Simulation summary

* P/Li co-substituted rutile TiO₂ (3 P and 1 Li per 16 f.u., each replacing one Ti), energetically preferred among sampled configurations, mechanically free, P1 structure: r2SCAN+rVV10 (remark: not checked against measurements; the rutile cell can't hold a distortion that may lower it) largest displacement of O from its ideal site 0.98 Å